{"compound": "Ba3AlO5", "space_group": "Pnma", "system": "temperature: 300", "method": "DFT (r2SCAN)", "4ph scattering rate Γ_4ph normalised by the total rate for heat-carrying modes at 300 K (BTE with r2SCAN force constants) [%]": 5.9, "phonon mean free path at which the normalized cumulative κ_L reaches 0.5 (BTE with r2SCAN, T = 300 K) [nm]": 17.4}
{"compound": "Gd2Ni2Cl", "space_group": "P6_3/mmc", "system": "temperature: 300", "method": "r2SCAN+rVV10", "4ph scattering rate Γ_4ph normalised by the total rate for heat-carrying modes at 300 K (BTE with r2SCAN force constants) [%]": 11.6, "phonon mean free path at which the normalized cumulative κ_L reaches 0.5 (BTE with r2SCAN, T = 300 K) [nm]": 5.4}
{"compound": "chromium orthovanadate-III", "system": "temperature: 300", "method": "DFT (r2SCAN)", "4ph scattering rate Γ_4ph normalised by the total rate for heat-carrying modes at 300 K (BTE with r2SCAN force constants) [%]": 3.2, "phonon mean free path at which the normalized cumulative κ_L reaches 0.5 (BTE with r2SCAN, T = 300 K) [nm]": 76.4}
{"compound": "ScIn3S6", "space_group": "I4_1/amd", "system": "temperature: 300", "method": "DFT (r2SCAN)", "4ph scattering rate Γ_4ph normalised by the total rate for heat-carrying modes at 300 K (BTE with r2SCAN force constants) [%]": 7.4, "phonon mean free path at which the normalized cumulative κ_L reaches 0.5 (BTE with r2SCAN, T = 300 K) [nm]": 71.1}
{"compound": "Fe2Al4O9", "space_group": "P-3c1", "system": "temperature: 300", "method": "DFT (r2SCAN)", "4ph scattering rate Γ_4ph normalised by the total rate for heat-carrying modes at 300 K (BTE with r2SCAN force constants) [%]": 3.5, "phonon mean free path at which the normalized cumulative κ_L reaches 0.5 (BTE with r2SCAN, T = 300 K) [nm]": 70.3}
{"compound": "Y7In3N2", "space_group": "I4/mmm", "system": "temperature: 300", "method": "DFT (r2SCAN)", "4ph scattering rate Γ_4ph normalised by the total rate for heat-carrying modes at 300 K (BTE with r2SCAN force constants) [%]": 12.3, "phonon mean free path at which the normalized cumulative κ_L reaches 0.5 (BTE with r2SCAN, T = 300 K) [nm]": 26.0}
{"compound": "Na2VO3", "space_group": "C2/c", "system": "temperature: 300", "method": "DFT (r2SCAN)", "4ph scattering rate Γ_4ph normalised by the total rate for heat-carrying modes at 300 K (BTE with r2SCAN force constants) [%]": 9.9, "phonon mean free path at which the normalized cumulative κ_L reaches 0.5 (BTE with r2SCAN, T = 300 K) [nm]": 16.1}
{"compound": "Mg2ZnO3", "space_group": "Immm", "system": "temperature: 300", "method": "DFT (r2SCAN)", "4ph scattering rate Γ_4ph normalised by the total rate for heat-carrying modes at 300 K (BTE with r2SCAN force constants) [%]": 10.8, "phonon mean free path at which the normalized cumulative κ_L reaches 0.5 (BTE with r2SCAN, T = 300 K) [nm]": 173.1}
{"compound": "La2SiP", "space_group": "C2/m", "system": "temperature: 300", "method": "DFT (r2SCAN)", "4ph scattering rate Γ_4ph normalised by the total rate for heat-carrying modes at 300 K (BTE with r2SCAN force constants) [%]": 5.2, "phonon mean free path at which the normalized cumulative κ_L reaches 0.5 (BTE with r2SCAN, T = 300 K) [nm]": 53.4}
{"compound": "Pb2EuI6", "space_group": "P-31m", "system": "temperature: 300", "method": "r2SCAN+rVV10", "4ph scattering rate Γ_4ph normalised by the total rate for heat-carrying modes at 300 K (BTE with r2SCAN force constants) [%]": 20.4, "phonon mean free path at which the normalized cumulative κ_L reaches 0.5 (BTE with r2SCAN, T = 300 K) [nm]": 14.0}
{"compound": "Mn3PdS6", "space_group": "C2/m", "system": "temperature: 300", "method": "DFT (r2SCAN)", "4ph scattering rate Γ_4ph normalised by the total rate for heat-carrying modes at 300 K (BTE with r2SCAN force constants) [%]": 14.4, "phonon mean free path at which the normalized cumulative κ_L reaches 0.5 (BTE with r2SCAN, T = 300 K) [nm]": 9.6}
{"compound": "SrIn2As2", "space_group": "R-3m", "system": "temperature: 300", "method": "DFT (r2SCAN)", "4ph scattering rate Γ_4ph normalised by the total rate for heat-carrying modes at 300 K (BTE with r2SCAN force constants) [%]": 6.8, "phonon mean free path at which the normalized cumulative κ_L reaches 0.5 (BTE with r2SCAN, T = 300 K) [nm]": 35.5}
{"compound": "LuMoO4", "space_group": "P2/c", "system": "temperature: 300", "method": "DFT (r2SCAN)", "4ph scattering rate Γ_4ph normalised by the total rate for heat-carrying modes at 300 K (BTE with r2SCAN force constants) [%]": 3.6, "phonon mean free path at which the normalized cumulative κ_L reaches 0.5 (BTE with r2SCAN, T = 300 K) [nm]": 39.9}
{"compound": "K2MnCr2S6", "space_group": "Cm", "system": "temperature: 300", "method": "DFT (r2SCAN)", "4ph scattering rate Γ_4ph normalised by the total rate for heat-carrying modes at 300 K (BTE with r2SCAN force constants) [%]": 8.0, "phonon mean free path at which the normalized cumulative κ_L reaches 0.5 (BTE with r2SCAN, T = 300 K) [nm]": 15.3}
{"compound": "Co4Ga3Ge", "space_group": "R3", "system": "temperature: 300", "method": "DFT (r2SCAN)", "4ph scattering rate Γ_4ph normalised by the total rate for heat-carrying modes at 300 K (BTE with r2SCAN force constants) [%]": 3.9, "phonon mean free path at which the normalized cumulative κ_L reaches 0.5 (BTE with r2SCAN, T = 300 K) [nm]": 11.0}
{"compound": "Mg3MnTe4", "space_group": "P-43m", "system": "temperature: 300, grain: 50", "method": "DFT (r2SCAN)", "4ph scattering rate Γ_4ph normalised by the total rate for heat-carrying modes at 300 K (BTE with r2SCAN force constants) [%]": 21.3, "phonon mean free path at which the normalized cumulative κ_L reaches 0.5 (BTE with r2SCAN, T = 300 K) [nm]": 223.0, "proportion of κ_lat remaining with grain-boundary scattering in 50 nm grains at 300 K (r²SCAN meta-GGA) [%]": 29.3}